| Formula | Symmetry | System | Method | Remark | Isotropic ¹³C hyperfine coupling a [MHz] | Axial ¹³C hyperfine coupling b (A∥ = a + 2b) [MHz] |
|---|---|---|---|---|---|---|
| 4H-carborundum | P63mc, hexagonal | vacancy–vacancy defect pair (VC–VC), 4H polytype, charge +1, spin 1/2, on the hexagonal site of C and the quasi-cubic site of C, about Cs symmetry, nucleus: C with 4 Si at 1.88 to 1.89 Å, 4.69 Å from the atom with the most spin, mean of 2 alike | r2SCAN on HSE06 geometries | in a test radical the isotropic part was over 25% off the all-electron value | 7.55 | 1.26 |